Relaxed structures from a DFT study of interstitial H near the interface of amorphous SiO2 on β-Ga2O3(010)

They can include metastable forms and reference structures, such as a clean host or a free molecule. Learned potentials proposed many of the starting structures, and made any amorphous part.

A periodic cell (Ga64HO176Si40, net moment 1 μB), relaxed in r2SCAN:
281
Lattice="12.2476 0 0 -2.7362 11.2917 0 0 0 24.9266" pbc="T T T"
O 1.229 3.148 0.177
O 8.708 5.105 0.307
O 9.94 2.692 0.463
Ga 6.713 5.186 0.495
Ga 9.797 6.68 0.463
O 7.878 10.53 0.557
O 5.27 4.126 0.669
Ga 0.124 4.513 0.657
O 6.105 1.312 0.825
O 4.739 7.141 0.831
O 8.429 8.04 0.773
O 3.873 9.676 0.764
Ga 4.134 0.743 0.896
Ga 2.801 6.284 0.938
O 2.198 0.644 1.024
O 0.907 6.08 1.031
O 0.622 8.871 1.008
Ga 5.515 10.29 1.013
Ga -2.216 11.211 0.996
O -1.555 6.819 2.067
O -0.779 4.067 2.243
Ga 0.405 7.462 2.204
Ga 2.86 9.426 2.224
O -2.204 9.782 2.207
O -0.018 1.183 2.309
O 3.79 2.12 2.303
Ga 4.446 3.852 2.252
O 6.904 5.852 2.27
O 6.355 8.967 2.348
Ga 7.083 1.499 2.428
O 7.814 3.188 2.382
Ga 9.717 3.349 2.427
O 3.147 5.12 2.415
Ga 5.681 7.223 2.418
O 2.434 7.62 2.446
O 1.796 10.911 2.43
O 8.355 0.165 2.497
Ga 1.867 1.773 2.459
Ga 8.301 9.08 2.488
Ga 9.849 6.542 3.706
Ga -1.068 9.925 3.713
Ga 11.235 0.876 3.8
O 1.54 2.962 3.849
O 5.405 3.964 3.839
Ga 0.272 4.292 3.769
Ga 7.228 4.548 3.758
O 9.218 4.791 3.757
O 0.062 8.498 3.784
O 3.951 9.609 3.822
O 2.288 0.398 3.893
O 6.107 1.282 3.949
O 9.976 2.205 3.868
O 0.865 6.026 3.894
Ga 2.867 6.31 3.907
O 4.736 6.915 3.926
O 8.566 7.862 3.856
Ga 5.779 10.199 3.944
O 7.836 10.424 3.883
Ga 4.303 0.64 3.969
O -0.708 4.005 5.305
O 7.006 5.679 5.34
O -1.47 6.712 5.291
Ga 0.376 7.314 5.342
O -2.047 9.69 5.295
O -0.04 1.079 5.356
Ga 1.788 1.696 5.358
O 3.771 1.965 5.382
O 7.737 3.173 5.359
Ga 9.708 3.416 5.37
Ga 4.396 3.739 5.39
O 3.157 5.094 5.402
Ga 5.774 7.034 5.437
O 2.365 7.595 5.402
O 6.342 8.825 5.374
Ga 8.355 9.086 5.381
Ga 2.986 9.351 5.359
O 1.735 10.701 5.443
O 8.335 0.047 5.458
Ga 7.131 1.427 5.463
O 9.95 2.163 6.827
O 1.559 2.858 6.844
Ga 0.326 4.213 6.81
O 9.22 4.699 6.822
Ga 9.774 6.475 6.823
O 8.568 7.862 6.832
Ga -1.051 9.843 6.846
O 2.293 0.331 6.9
Ga 11.2 0.836 6.871
Ga 7.214 4.466 6.859
O 0.897 5.967 6.892
Ga 2.915 6.239 6.934
O 0.125 8.447 6.898
O 3.96 9.533 6.919
Ga 5.81 10.101 6.916
O 7.841 10.373 6.883
Ga 4.266 0.582 6.974
O 6.081 1.165 6.95
O 5.369 3.888 6.958
O 4.778 6.83 6.961
Ga 1.789 1.648 8.309
O 7.729 3.059 8.335
Ga 9.736 3.303 8.325
O -0.679 3.918 8.312
Ga 8.338 9.049 8.34
O 8.318 0.021 8.424
O -0.018 0.966 8.395
O 3.14 5.045 8.445
O 7.099 5.653 8.383
O -1.495 6.607 8.384
Ga 0.351 7.208 8.422
O 2.344 7.553 8.413
O 6.33 8.793 8.398
O -2.059 9.603 8.377
Ga 7.05 1.342 8.499
O 3.764 1.938 8.482
Ga 5.824 6.979 8.494
Ga 2.949 9.313 8.45
O 1.712 10.678 8.517
Ga 4.433 3.736 8.594
O 10.075 2.067 9.837
O 1.449 2.74 9.819
Ga 0.282 4.148 9.838
O 9.32 4.541 9.753
O 8.519 7.773 9.761
Ga 11.259 0.72 9.946
Ga 7.357 4.34 9.876
O 0.889 5.869 9.922
Ga 2.885 6.267 9.944
Ga 9.722 6.363 9.89
Ga -1.087 9.676 9.938
Ga 5.798 10.112 9.862
O 7.818 10.327 9.881
O 2.257 0.16 9.976
Ga 4.206 0.604 10.035
O 6.019 1.164 10.023
O 4.778 6.869 9.982
O -0.077 8.189 10.023
O 3.946 9.584 9.969
O 5.508 4.087 10.069
O 7.854 3.084 11.241
Ga 1.758 1.61 11.274
Ga 9.727 3.179 11.303
O 3.473 5.051 11.332
O 2.381 7.535 11.309
Ga 8.123 8.733 11.298
O 3.601 1.834 11.425
O -0.643 3.792 11.424
Ga 5.298 5.735 11.351
O 7.229 5.699 11.385
O 9.909 9.551 11.393
O 8.174 0.104 11.491
O 6.295 9.124 11.507
O 0.048 0.799 11.604
Ga 6.996 1.533 11.563
Ga 0.586 7.136 11.638
Ga 3.072 9.181 11.566
O 9.854 6.136 11.699
O 1.616 10.384 11.77
Ga 3.456 3.492 12.16
O 1.648 3.138 12.548
Si 8.412 6.222 12.473
Si -2.253 10.742 12.493
Si 5.56 10.151 12.578
O -0.016 8.49 12.721
Si 0.303 4.111 12.772
O 0.599 5.662 12.764
O 8.137 7.754 12.832
O 9.817 2.29 12.893
O -0.707 11.056 12.862
O 5.906 1.528 12.98
O 4.14 9.556 12.978
Si 0.557 9.95 12.968
O 5.073 6.283 13.101
O 4.61 3.761 13.7
O 9.044 10.41 13.711
O 8.492 5.276 13.776
O 6.439 10.615 13.829
O -0.384 3.455 14.074
Si 5.731 2.538 14.177
Si 10.531 2.547 14.298
Si 4.549 5.404 14.302
O 1.09 10.022 14.498
O 7.086 3.255 14.583
Si 7.796 10.861 14.66
O 3.008 5.544 14.814
O 10.81 1.113 15.019
Si 8.294 4.242 14.992
O 9.602 3.385 15.313
O 5.054 1.814 15.427
O 5.547 5.463 15.542
O 1.315 7.539 15.59
Si 1.285 9.158 15.852
O 7.71 9.939 15.966
Si 2.334 6.355 16.065
O 7.943 4.98 16.377
O 7.089 7.42 16.392
O 2.703 9.578 16.504
Si 6.651 5.902 16.635
O 5.216 9.242 16.628
O 3.603 7.111 16.753
Si 6.784 8.934 16.82
Si 4.616 2.037 16.949
O 3.09 1.527 17.049
O 0.181 9.543 16.976
O 1.602 5.315 17.104
Si 3.833 8.662 17.193
O 4.704 3.603 17.369
O 5.558 1.214 17.977
O 6.115 5.637 18.143
O 0.799 1.93 18.304
O 10.519 2.213 18.378
O 7.056 9.066 18.391
O 8.767 11.031 18.445
Si 2.318 1.439 18.462
O 7.955 2.089 18.496
Si 1.05 5.535 18.636
Si 0.011 9.73 18.58
Si 5.258 4.385 18.693
O -0.558 5.436 18.757
O 3.71 8.641 18.813
Si 11.716 1.278 18.909
O 1.557 7.027 18.952
O -1.137 8.696 19.021
O -0.456 11.217 18.974
Si 6.506 1.798 19.156
Si 9.246 2.727 19.225
O 9.363 4.329 19.374
Si 7.874 10.023 19.368
O 3.086 2.394 19.512
O 1.354 9.507 19.46
O 6.029 3.29 19.608
O 4.06 4.891 19.643
Si 2.357 8.247 19.628
O 1.568 4.504 19.788
Si 10.527 5.328 19.885
O 9.798 6.739 20.101
Si 2.968 3.84 20.241
Si 10.167 8.289 20.25
O 8.802 9.113 20.295
O 6.476 0.777 20.395
O 6.91 10.866 20.354
O 11.65 1.225 20.547
O 9.239 2.135 20.734
O 2.659 7.821 21.143
Si 10.163 0.884 21.192
O -1.047 4.926 21.322
O -1.347 8.617 21.651
Si 5.772 0.418 21.81
O 4.284 1.056 21.815
O 3.229 3.53 21.814
O 3.178 10.136 22.078
Si 2.89 8.613 22.534
O 10.085 0.641 22.74
Si 3.468 2.151 22.682
O -0.143 2.97 22.809
Si 11.09 4.227 22.763
O 9.532 3.75 22.936
O 6.575 1.161 22.988
O 2.013 1.546 23.027
O 4.176 7.878 23.228
Si -1.839 8.707 23.175
O 8.852 9.272 23.327
O 1.556 8.506 23.442
O 10.386 7.257 23.823
Si 0.807 2.183 23.863
O 6.411 6.348 24.005
O -0.853 9.71 23.973
O 4.167 2.415 24.132
O -0.96 4.966 24.198
Si 5.34 7.52 24.271
Si 7.072 1.48 24.445
O 7.526 3.053 24.395
Si 9.013 3.686 24.447
O 6.275 8.931 24.381
O 1.484 10.904 24.411
O -0.101 0.944 24.463
Ga 10.245 0.939 24.49
H 4.609 3.233 24.542
Si 0.728 9.496 24.466
Si 7.89 9.126 24.593
O 8.385 0.551 24.8

A periodic cell (Ga64HO176Si40, charge -1), relaxed in r2SCAN:
281
Lattice="12.2476 0 0 -2.7362 11.2917 0 0 0 24.9266" pbc="T T T"
O 1.225 3.112 0.173
O 8.647 5.075 0.307
Ga 9.825 6.598 0.409
O 9.903 2.682 0.463
Ga 6.708 5.369 0.606
O 7.908 10.475 0.592
Ga 4.092 0.91 0.651
Ga 0.16 4.484 0.672
O 6.125 1.218 0.804
O 5.484 4.129 0.827
O 8.454 7.981 0.792
O 3.939 9.367 0.798
O 2.189 0.616 1.001
O 1.029 6.027 1.004
O 0.731 8.753 0.995
Ga 5.502 10.196 1.002
Ga -2.227 11.187 0.988
Ga 2.845 6.337 1.102
H 4.944 7.006 1.29
O -1.514 6.756 2.03
O -0.75 4.043 2.249
Ga 0.417 7.388 2.213
Ga 2.813 9.426 2.2
O -2.172 9.759 2.21
O -0.002 1.163 2.314
O 3.801 2.106 2.312
Ga 4.513 3.814 2.261
Ga 7.089 1.47 2.385
Ga 1.895 1.74 2.442
O 7.854 3.145 2.425
Ga 9.742 3.305 2.425
O 3.211 5.104 2.447
O 7.079 5.919 2.421
O 6.406 8.948 2.444
O 1.791 10.91 2.358
O 8.34 0.11 2.468
O 2.472 7.591 2.519
Ga 8.335 9.055 2.492
Ga 5.736 7.201 2.561
Ga 9.874 6.509 3.689
Ga -1.038 9.906 3.707
Ga 11.275 0.853 3.815
O 1.563 2.935 3.845
Ga 0.293 4.257 3.781
Ga 7.265 4.526 3.78
O 9.277 4.748 3.793
O 0.075 8.46 3.776
O 3.958 9.589 3.809
O 2.306 0.38 3.892
Ga 4.324 0.626 3.886
O 6.125 1.272 3.925
O 10.017 2.178 3.881
O 5.434 3.965 3.89
O 0.887 5.996 3.888
O 8.648 7.866 3.879
Ga 5.795 10.174 3.929
O 7.877 10.412 3.917
Ga 2.919 6.28 3.969
O 4.765 6.889 4.063
O -0.675 3.982 5.324
O -1.442 6.682 5.291
Ga 0.392 7.297 5.344
Ga 3.006 9.337 5.342
O -2.005 9.684 5.306
O 8.353 0.027 5.446
O -0.004 1.07 5.374
Ga 7.149 1.408 5.433
Ga 1.822 1.684 5.351
O 3.799 1.944 5.388
O 7.766 3.152 5.384
Ga 9.735 3.402 5.369
Ga 4.422 3.719 5.417
O 7.066 5.665 5.398
O 2.374 7.576 5.432
O 6.382 8.809 5.416
Ga 8.394 9.085 5.384
O 1.753 10.688 5.41
O 3.156 5.057 5.45
Ga 5.835 7.015 5.528
O 9.976 2.152 6.841
O 1.59 2.848 6.849
Ga 0.356 4.198 6.823
Ga 9.797 6.461 6.822
O 8.605 7.858 6.844
O 2.321 0.323 6.913
Ga 4.291 0.572 6.926
Ga 11.228 0.831 6.88
O 6.105 1.157 6.934
Ga 7.244 4.443 6.884
O 9.254 4.68 6.85
O 0.913 5.955 6.914
O 0.142 8.432 6.907
O 3.979 9.517 6.912
Ga -1.021 9.838 6.854
Ga 5.834 10.087 6.905
O 7.87 10.37 6.904
O 5.39 3.881 6.991
Ga 2.932 6.231 6.962
O 4.798 6.81 7.024
Ga 1.815 1.644 8.31
Ga 9.761 3.301 8.33
O -0.651 3.907 8.327
Ga 8.364 9.045 8.342
O 8.333 0.009 8.418
O 0.008 0.965 8.409
O 7.749 3.051 8.357
O 7.125 5.643 8.418
O -1.481 6.596 8.396
Ga 0.363 7.201 8.428
O 2.358 7.55 8.434
O 6.356 8.785 8.417
Ga 2.967 9.311 8.441
O -2.034 9.602 8.389
Ga 7.068 1.332 8.484
O 3.786 1.94 8.492
O 3.149 5.038 8.477
Ga 5.853 6.972 8.539
O 1.737 10.682 8.498
Ga 4.449 3.737 8.616
O 1.477 2.735 9.829
Ga 0.309 4.142 9.85
O 9.341 4.532 9.774
O 8.54 7.772 9.773
O 10.091 2.063 9.851
Ga 7.37 4.334 9.896
O 0.901 5.867 9.944
Ga 9.736 6.357 9.902
Ga -1.067 9.673 9.948
Ga 5.812 10.107 9.857
O 7.837 10.327 9.896
O 2.282 0.155 9.986
Ga 4.224 0.621 10.001
Ga 11.278 0.721 9.953
O 6.039 1.165 10.017
Ga 2.9 6.272 9.961
O 4.793 6.877 10.014
O -0.062 8.184 10.03
O 3.958 9.582 9.968
O 5.519 4.088 10.098
Ga 1.786 1.602 11.28
O 7.866 3.086 11.259
Ga 9.743 3.184 11.308
O 2.394 7.534 11.328
Ga 8.137 8.745 11.299
O 3.629 1.831 11.428
O -0.619 3.784 11.436
O 3.481 5.058 11.353
Ga 5.308 5.741 11.377
O 7.237 5.7 11.413
O 9.925 9.557 11.405
O 8.185 0.111 11.487
O 6.305 9.127 11.509
O 0.068 0.804 11.612
Ga 7.002 1.535 11.564
Ga 0.598 7.128 11.644
Ga 3.085 9.183 11.567
O 9.86 6.129 11.717
O 1.627 10.372 11.778
Ga 3.478 3.49 12.156
Si 8.42 6.234 12.492
Si -2.238 10.748 12.503
O 1.673 3.132 12.56
Si 5.571 10.159 12.574
O -0.021 8.482 12.719
Si 0.328 4.105 12.782
O 0.616 5.658 12.778
O 8.154 7.771 12.837
O 9.825 2.317 12.911
O -0.69 11.056 12.868
O 5.928 1.54 12.997
O 4.153 9.566 12.979
Si 0.566 9.938 12.966
O 5.063 6.325 13.111
O 4.647 3.792 13.68
O 9.06 10.433 13.727
O 8.487 5.311 13.813
O 6.453 10.634 13.819
O -0.36 3.455 14.088
Si 5.746 2.564 14.181
Si 10.541 2.571 14.315
Si 4.551 5.427 14.304
O 1.096 10 14.494
O 7.107 3.26 14.604
Si 7.8 10.881 14.664
O 3.007 5.526 14.814
O 10.805 1.132 15.034
Si 8.3 4.264 15.02
O 9.623 3.423 15.329
O 5.023 1.88 15.427
O 5.562 5.495 15.534
O 1.292 7.512 15.595
Si 1.262 9.134 15.851
O 7.697 9.958 15.966
Si 2.315 6.325 16.068
O 7.93 4.987 16.411
O 7.12 7.441 16.415
O 2.677 9.553 16.505
Si 6.647 5.93 16.649
O 5.193 9.21 16.577
O 3.587 7.088 16.742
Si 6.765 8.953 16.814
O 0.137 9.543 16.944
Si 4.592 2.11 16.952
O 3.073 1.587 17.062
O 1.586 5.267 17.092
Si 3.819 8.639 17.177
O 4.661 3.676 17.38
O 5.562 1.293 17.954
O 6.072 5.702 18.147
O 0.795 1.958 18.34
O 10.524 2.262 18.401
O 6.987 9.139 18.385
Si 2.321 1.482 18.488
O 7.966 2.146 18.483
O 8.743 11.069 18.463
Si 1.044 5.519 18.632
Si -0.016 9.749 18.55
Si 5.224 4.448 18.71
O -0.563 5.433 18.78
O 1.537 7.033 18.85
O 3.704 8.627 18.794
Si 11.707 1.312 18.939
O -1.187 8.75 19.011
O -0.442 11.246 18.954
Si 6.51 1.873 19.137
Si 9.245 2.774 19.242
O 9.361 4.372 19.411
O 1.335 9.493 19.392
Si 7.83 10.065 19.373
O 3.088 2.438 19.533
O 6.049 3.366 19.583
Si 2.329 8.231 19.578
O 4.05 4.921 19.702
O 1.57 4.531 19.812
Si 10.533 5.362 19.925
O 9.806 6.775 20.11
Si 10.131 8.335 20.249
Si 2.962 3.863 20.315
O 8.741 9.115 20.274
O 6.47 0.868 20.377
O 6.881 10.911 20.365
O 11.63 1.254 20.573
O 9.221 2.177 20.746
O 2.584 7.737 21.077
Si 10.137 0.924 21.212
O -1.046 4.988 21.372
O -1.402 8.695 21.65
Si 5.68 0.446 21.732
O 4.246 1.164 21.764
O 2.876 10.148 21.767
O 3.184 3.554 21.885
Si 2.873 8.661 22.383
O 10.053 0.694 22.755
Si 3.429 2.149 22.771
Si 11.064 4.299 22.822
O 4.403 8.317 22.84
O 1.92 1.541 22.947
O -0.206 3.017 22.863
O 6.552 0.93 22.988
O 9.508 3.846 22.967
Si -1.891 8.688 23.181
O 1.624 8.454 23.401
O 8.801 9.254 23.365
O 10.274 7.195 23.723
Si 0.766 2.17 23.85
O -0.839 9.582 24.027
O 6.318 6.486 24.114
Si 5.072 7.533 24.099
O 4.075 2.27 24.216
O 7.517 2.93 24.284
O -0.959 5.027 24.273
Si 7.057 1.383 24.404
Si 8.931 3.647 24.447
O 1.52 10.805 24.407
O -0.136 0.933 24.468
Ga 10.217 0.892 24.521
O 6.201 8.903 24.525
Si 0.779 9.405 24.453
O 3.743 6.708 24.562
Si 7.836 9.052 24.636
O 8.378 0.467 24.802

A periodic cell (Ga64HO176Si40, charge +1), relaxed in r2SCAN:
281
Lattice="12.2476 0 0 -2.7362 11.2917 0 0 0 24.9266" pbc="T T T"
O 1.203 3.125 0.158
O 8.767 5.143 0.329
O 9.953 2.712 0.455
Ga 6.759 5.087 0.481
Ga 9.803 6.737 0.498
O 7.727 10.532 0.543
Ga 0.125 4.515 0.624
O 5.229 4.171 0.73
Ga 4.14 0.898 0.809
O 6.125 1.355 0.842
O 4.678 7.214 0.817
O 8.42 8.066 0.776
O 3.928 9.687 0.751
Ga 2.81 6.261 0.943
O 2.221 0.66 1.019
O 0.918 6.078 1.036
O 0.547 8.855 1
Ga 5.603 10.348 0.983
Ga -2.183 11.236 1.014
O -1.542 6.842 2.095
O -0.772 4.092 2.227
O 6.889 5.836 2.247
Ga 0.408 7.449 2.224
Ga 2.873 9.471 2.23
O -2.217 9.794 2.19
O -0.009 1.196 2.316
Ga 4.426 3.845 2.299
O 6.343 8.963 2.338
Ga 7.101 1.517 2.436
O 3.785 2.127 2.356
O 7.822 3.212 2.38
Ga 9.727 3.375 2.425
O 3.15 5.145 2.418
Ga 5.677 7.216 2.387
O 2.447 7.647 2.38
O 1.814 10.95 2.377
O 8.359 0.174 2.496
Ga 1.87 1.777 2.473
Ga 8.287 9.088 2.49
Ga 9.848 6.556 3.722
Ga -1.069 9.932 3.707
Ga 11.232 0.889 3.801
O 1.542 2.98 3.85
Ga 0.275 4.309 3.759
Ga 7.23 4.552 3.769
O 9.22 4.807 3.759
O 0.08 8.521 3.783
O 3.948 9.619 3.812
O 2.285 0.402 3.887
Ga 4.306 0.656 3.934
O 6.114 1.298 3.947
O 9.981 2.224 3.86
O 5.404 3.98 3.864
O 0.871 6.052 3.871
Ga 2.876 6.336 3.908
O 4.739 6.927 3.907
O 8.559 7.87 3.852
Ga 5.779 10.204 3.94
O 7.832 10.435 3.873
O -0.704 4.029 5.296
O 7.009 5.694 5.339
O -1.462 6.731 5.296
Ga 0.381 7.335 5.345
O -2.05 9.694 5.287
O -0.04 1.089 5.353
Ga 1.79 1.704 5.361
O 3.77 1.974 5.381
O 7.741 3.187 5.356
Ga 9.713 3.43 5.37
Ga 4.39 3.746 5.409
O 3.157 5.11 5.397
Ga 5.772 7.046 5.426
O 2.369 7.614 5.38
O 6.339 8.836 5.365
Ga 8.351 9.096 5.381
Ga 2.982 9.374 5.356
O 1.737 10.722 5.423
O 8.334 0.056 5.451
Ga 7.132 1.439 5.465
O 9.953 2.179 6.824
O 1.559 2.871 6.843
Ga 0.328 4.226 6.806
O 9.221 4.713 6.823
Ga 9.776 6.489 6.825
O 8.565 7.87 6.829
Ga -1.052 9.856 6.84
O 2.291 0.342 6.893
Ga 11.2 0.848 6.87
O 6.083 1.18 6.949
Ga 7.216 4.479 6.861
O 0.902 5.983 6.881
Ga 2.92 6.248 6.934
O 0.134 8.466 6.895
O 3.96 9.544 6.912
Ga 5.808 10.114 6.914
O 7.84 10.384 6.876
Ga 4.266 0.597 6.961
O 5.371 3.901 6.966
O 4.781 6.84 6.953
Ga 1.79 1.658 8.309
O 7.733 3.071 8.338
Ga 9.74 3.315 8.327
O -0.68 3.937 8.308
Ga 8.337 9.061 8.335
O 8.317 0.031 8.422
O -0.017 0.974 8.391
O 3.143 5.054 8.443
O 7.097 5.661 8.388
O -1.491 6.622 8.383
Ga 0.357 7.222 8.418
O 2.351 7.563 8.405
O 6.33 8.805 8.394
Ga 2.95 9.328 8.446
O -2.059 9.609 8.372
Ga 7.05 1.352 8.5
O 3.764 1.949 8.477
Ga 5.825 6.992 8.489
O 1.715 10.692 8.506
Ga 4.431 3.741 8.598
O 10.078 2.075 9.832
O 1.446 2.751 9.816
Ga 0.281 4.159 9.838
O 9.321 4.555 9.763
O 8.513 7.781 9.756
Ga 11.264 0.729 9.944
Ga 7.359 4.344 9.877
O 0.893 5.88 9.916
Ga 2.888 6.279 9.934
Ga 9.719 6.378 9.882
Ga -1.08 9.687 9.931
Ga 5.796 10.125 9.864
O 7.817 10.337 9.877
O 2.26 0.172 9.967
Ga 4.207 0.612 10.03
O 6.019 1.175 10.023
O 4.783 6.875 9.981
O -0.063 8.205 10.014
O 3.947 9.587 9.966
O 5.505 4.098 10.075
O 7.854 3.087 11.239
Ga 1.76 1.621 11.27
Ga 9.73 3.168 11.308
O 3.483 5.051 11.326
O 2.39 7.536 11.307
Ga 8.129 8.756 11.285
O 3.603 1.845 11.417
O -0.649 3.806 11.424
O 7.232 5.706 11.394
Ga 5.303 5.752 11.358
O 9.913 9.56 11.384
O 8.174 0.108 11.488
O 6.303 9.13 11.511
O 0.053 0.807 11.598
Ga 6.991 1.536 11.57
Ga 0.59 7.14 11.634
Ga 3.074 9.19 11.567
O 9.856 6.168 11.699
O 1.615 10.384 11.765
Ga 3.459 3.492 12.176
O 1.649 3.146 12.543
Si 8.412 6.22 12.478
Si -2.249 10.749 12.489
Si 5.563 10.159 12.583
O -0.026 8.493 12.704
Si 0.303 4.117 12.773
O 0.608 5.667 12.757
O 8.149 7.763 12.823
O 9.821 2.285 12.896
O -0.703 11.06 12.857
O 5.901 1.527 12.986
O 4.145 9.557 12.976
Si 0.556 9.949 12.966
O 5.067 6.282 13.108
O 4.612 3.761 13.699
O 9.039 10.41 13.695
O 8.507 5.285 13.781
O 6.439 10.627 13.831
O -0.384 3.461 14.071
Si 5.737 2.54 14.184
Si 10.537 2.547 14.303
Si 4.547 5.398 14.315
O 1.092 10.001 14.492
O 7.096 3.264 14.559
Si 7.801 10.863 14.661
O 3.008 5.539 14.817
O 10.823 1.113 15.019
Si 8.299 4.245 14.997
O 9.606 3.386 15.315
O 5.066 1.834 15.444
O 5.549 5.44 15.549
O 1.317 7.522 15.614
Si 1.286 9.146 15.855
O 7.724 9.929 15.956
Si 2.351 6.347 16.084
O 7.94 4.976 16.382
O 7.07 7.412 16.374
O 2.705 9.575 16.497
Si 6.646 5.896 16.646
O 5.226 9.261 16.622
O 3.628 7.118 16.741
Si 6.79 8.93 16.809
Si 4.632 2.041 16.972
O 0.176 9.542 16.968
O 3.11 1.526 17.075
O 1.66 5.294 17.133
Si 3.846 8.671 17.182
O 4.714 3.602 17.41
O 5.58 1.205 17.984
O 6.119 5.637 18.159
O 0.828 1.932 18.334
O 10.548 2.171 18.374
O 7.078 9.047 18.378
Si 2.344 1.434 18.493
O 7.989 2.039 18.492
O 8.811 10.999 18.45
Si 0.011 9.725 18.573
Si 5.289 4.375 18.73
Si 1.104 5.504 18.668
O -0.507 5.395 18.756
O 3.724 8.646 18.803
Si 11.75 1.249 18.916
O 1.587 7.008 18.974
O -1.129 8.684 19.019
O -0.451 11.207 18.986
Si 6.538 1.778 19.158
Si 9.276 2.694 19.212
O 9.392 4.298 19.34
O 1.362 9.503 19.439
Si 7.896 9.997 19.36
O 3.121 2.369 19.555
O 6.095 3.278 19.611
Si 2.372 8.254 19.614
O 4.116 4.855 19.727
O 1.625 4.491 19.837
Si 10.555 5.295 19.856
O 9.828 6.705 20.081
Si 10.175 8.259 20.24
Si 3.014 3.804 20.309
O 8.803 9.072 20.298
O 6.926 10.847 20.335
O 6.488 0.761 20.404
O 11.673 1.191 20.554
O 9.271 2.122 20.732
O 2.671 7.87 21.14
Si 10.18 0.857 21.181
O -1.03 4.884 21.298
O -1.347 8.582 21.65
Si 5.801 0.431 21.83
O 4.28 0.982 21.848
O 3.264 3.463 21.885
O 3.258 10.161 22.163
Si 2.938 8.623 22.535
O 10.086 0.592 22.727
Si 11.089 4.196 22.734
Si 3.47 2.067 22.751
O -0.194 2.903 22.812
O 9.518 3.753 22.925
O 6.578 1.267 22.974
O 1.97 1.494 23.003
O 4.204 7.836 23.195
Si -1.8 8.736 23.174
O 8.9 9.307 23.366
O 1.625 8.488 23.483
Si 0.786 2.144 23.855
O -1.768 7.324 23.903
O -0.774 9.768 23.899
O 6.402 6.287 24.046
O 4.132 2.204 24.23
O -0.942 4.96 24.151
Si 5.35 7.478 24.248
O 6.283 8.877 24.318
Si 7.049 1.579 24.442
O 7.517 3.166 24.445
Si 9.052 3.733 24.45
H 3.012 5.772 24.409
O -0.119 0.902 24.482
Ga 10.226 0.962 24.46
Si 0.749 9.466 24.466
O 1.606 10.837 24.49
Si 7.875 9.132 24.576
O 8.358 0.635 24.784
